First-principles data

trigonal Mo7CrN8 in P3m1, Bi(Mo) center (site 3 of 3), 1 in 14 | TM (remark: doubtful: it includes the strain energy of another functional's geometry) | energy of substitution 6.2 eV
NiAs-type PtSn in P63/mmc, Ag substituting for Sn, 1 in 16 | WC (remark: doubtful: it includes the strain energy of another functional's geometry) | energy of substitution 1.4 eV
cubic perovskite BaNbO3, Rb(Ba) center, 1 in 8 | DFT-r2SCAN (remark: doubtful) | energy of substitution 1.3 eV
orthorhombic In2Al3As3Sb2 in Imm2, P(Sb) center (next to 4 Al), 1 in 10 | BEEF-vdW (remark: doubtful: it includes the strain energy of another functional's geometry) | energy of substitution -0.8 eV
tetragonal PtS in P4_2/mmc, Nb(Pt) center, 1 in 16 | DFT-r2SCAN | energy of substitution 0.8 eV
tetragonal Ti2InAl in P4/mmm, Nb(Ti) center, 1 in 16 | DFT-PBEsol | energy of substitution 0.2 eV
rhombohedral Ba2MgB2O6 in R-3m, Cl(O) center, 1 in 24 | DFT-r2SCAN | energy of substitution 5.0 eV
orthorhombic Sr2Cu3InSn4 in C222, Y(Sr) center, 1 in 6 | optB88-vdW (remark: doubtful: it includes the strain energy of another functional's geometry) | energy of substitution 0.6 eV
In6AlP6As in P1, S substituting for P (site 4 of 6), 1 in 12 | DFT-PBEsol (remark: doubtful) | energy of substitution 0.1 eV
chalcopyrite MgSiAs2, Ca(Mg) center, 1 in 16 | DFT-HSE06 (remark: doubtful: it includes the strain energy of another functional's geometry) | energy of substitution -0.3 eV
Y8AuGe5 in I-4, As substituting for Ge (site 1 of 2), 1 in 10 | DFT-r2SCAN | energy of substitution -1.3 eV
Au3Ag3Al2 in P-62m, Cu substituting for Au, 1 in 9 | DFT (LDA) (remark: doubtful: it includes the strain energy of another functional's geometry) | energy of substitution 0.5 eV
orthorhombic Ni5Al3 in Cmmm, Cu(Al) center (next to 4 Al and 8 Ni), 1 in 12 | DFT-PBEsol | energy of substitution 1.0 eV
tetragonal RuIrCu2Al8 in P422, Co(Cu) center (next to 8 Al and 2 Ru), 1 in 8 | DFT-PBEsol | energy of substitution -0.6 eV
orthorhombic La2Pd4ZnAl3 in C222, Ge(Al) center (4-fold site), 1 in 9 | DFT-PBEsol | energy of substitution -0.3 eV
tetragonal Ba4ZnIn2 in I4/mmm, Pb(In) center, 1 in 8 | SevenNet-l3i5 (machine-learned potential) | energy of substitution -0.4 eV
Cu3AsTe4 in I-42m, Ge substituting for As, 1 in 4 | DFT-PBEsol | energy of substitution -0.6 eV
tetragonal V2MoFe in P4/mmm, Ni(Fe) center, 1 in 8 | r2SCAN+rVV10 (remark: doubtful: the cells may be in different spin or electronic states, so their differences needn't come from the stated change) | energy of substitution -1.8 eV
1T-TiS2, Au(Ti) center, 1 in 9 | PET-OMat-S+D3(BJ) (machine-learned potential) | energy of substitution 5.2 eV
benitoite-type BaSi4O9, Ir(Si) center (4-fold site), 1 in 8 | DFT-PBEsol | energy of substitution 8.7 eV
hexagonal AlB2 in P6/mmm, Ag(Al) center, 1 in 24 | DFT-PBEsol (remark: doubtful) | energy of substitution 1.9 eV
orthorhombic TaW4Mo3 in Pmmm, Cr(Mo) center (site 1 of 2), 1 in 12 | r2SCAN+rVV10 | energy of substitution 0.7 eV
rhombohedral HgZn2S3 in R3, As(S) center (site 2 of 4), 1 in 24 | DFT-r2SCAN | energy of substitution 2.3 eV
body-centered cubic Au, Sc(Au) center, 1 in 32 | PET-MAD-S 1.6 (machine-learned potential) | energy of substitution -2.7 eV